{"compound": "amorphous oxide of Ga and Zn in the atomic ratio 1:1", "system": "O atom (bonded to 1 Ga and 2 Zn at 1.78 to 1.95 Å), non-defective cell, melt-quench realization 4", "method": "LAK on r2SCAN geometries", "remark": "such values missed their lab check; a learned potential made the glass", "nuclear quadrupole coupling constant C_Q of ¹⁷O [MHz]": 4.68}